Calculated properties

NaSn(AsO₄)(CO₃) (P2₁, monoclinic) / r²SCAN / V_zz at the C nucleus: 2.64 ×10²¹ V/m² / carbon electric field gradient (EFG) asymmetry parameter: 0.76 / V_zz at the As nucleus: -2.72 ×10²¹ V/m² / arsenic electric field gradient (EFG) asymmetry parameter: 0.76 / As quadrupolar coupling magnitude: 20.4 MHz / highest As NQR frequency: 11.2 MHz